harmonic transition-state theory on optB88-vdW//rev-vdW-DF2 run on reaction Ir(cod)(Cp)* + O* → Ir(Cp)* + cyclo[CH(O)CH2CH2CHCHCH2CH2CH]* on Ir(211), cod: 1,5-cyclooctadiene (remark: the same calculation in rev-vdW-DF2 missed its lab check on barriers; an adsorbate's ring lies on the surface, and has nearly left its metal; the saddle is only one stage's, and another may be higher; the barrier may be far too high, as the path may not begin at the reactant's lowest pose; DFT didn't follow the whole path) finished: 200 °C forward rate constant per site at unit coverages, log10(k/s⁻¹) = -23.0, 300 °C forward rate constant per site at unit coverages, log10(k/s⁻¹) = -16.8, 400 °C forward rate constant per site at unit coverages, log10(k/s⁻¹) = -12.5
harmonic transition-state theory on RPBE//rev-vdW-DF2 run on reaction Si2H6* → 2 SiH3* on Ni/Si-terminated NiSi(111) precovered with 1.9 acac per nm², 1.54 nm² cell, acac: acetylacetonate (remark: the path may rise further; only an estimate, as no saddle converged; the reactant is unbound in this method, so this means little) finished: log10(k_f/s⁻¹) at 200 °C = 1.7, log10(k_f/s⁻¹) at 300 °C = 3.2, log10(k_f/s⁻¹) at 400 °C = 4.3